First-principles data

CCSD(T)//ωB97X-D3(BJ) gives the gas-phase dissociative electron attachment e⁻ + MgCl(OMe) → MgCl + OCH3⁻ (remark: not checked against measurements) a 0 K thermochemical threshold energy of 2.62 eV.

r²SCAN ΔSCF predicts that an O atom (neighbours Ga at 1.96 Å (which has 5 O), Zn at 2.00 Å (4 O), In at 2.08 Å (4 O); 2.62 Å from the defect) at an O vacancy holding one H (charge +1; as H on metal; the missing O was bonded to 1 Ga and 2 Zn; nearest metals Ga at 1.5 Å, Zn at 2.0 Å, Zn at 2.6 Å, Ga at 2.9 Å and Ga at 2.9 Å) in amorphous phase of InGaZnO₄ (3 K/ps quench) (remark: not checked against measurements; a learned potential made the glass; includes a lasting rearrangement of the glass; without the cell's charged background, about 0.2 eV higher per unit of positive charge) has a ΔE_B(O 1s) with respect to the pristine-film O average of -0.52 eV.